AgCN in P6mm was studied in optB88-vdW, where its elastic constant C44 equals -1.68 GPa. Within PET-MAD-S 1.6 (machine-learned potential), B5P2As2Sb in R3m, #160 is found to have an elastic constant C44 of 106.9 GPa, a Hill-averaged Poisson ratio of 0.163, a HV (empirical estimate) of 18.15 GPa, a longitudinal sound velocity vl (polycrystalline) of 7.981 km s⁻¹, an isotropic aggregate VS of 5.062 km s⁻¹ and a Debye temperature from elastic wave velocities of 692.4 K.